Simulation summary

DFT (PBEsol) predicts that Al₃Gd₂LaF₁₈ [#71] has a mean nearest-neighbour (NN) distance of gadolinium for a coordination number of 6 of 2.215 Å.